DFT results

1. Nb$_{2}$SnO$_{6}$ (R3): r²SCAN computed E$_{P}$ at the smallest direct gap 0.04 eV
2. cation-ordered rocksalt NbLi$_{3}$O$_{4}$: PBE0 computed electronic band gap 6.4 eV
3. MgAl (P4/nmm): PBEsol intrinsic resistivity at 300 K 5 micro-ohm cm [experimental value: MgAl (phase not stated): resistivity 38 μΩ cm]
4. RhCuBa$_{2}$N$_{2}$ (C2/c): r²SCAN computed electronic band gap 0.0 eV